Calculated properties

## Rb2NaAgCl5 (space group Cmc21)
r²SCAN+rVV10 results
⟨V_Bader⟩(Rb): 27.0 Å3
⟨V_Bader⟩(Na): 9.8 Å3
⟨V_Bader⟩(Ag): 19.1 Å3
⟨V_Bader⟩(Cl): 33.0 Å3

## trigonal CeAg2Rb3Cl9 (space group P-3m1)
r²SCAN+rVV10 results
⟨V_Bader⟩(Rb): 30.8 Å3
⟨V_Bader⟩(Ag): 17.6 Å3
⟨V_Bader⟩(Ce): 17.7 Å3
⟨V_Bader⟩(Cl): 32.7 Å3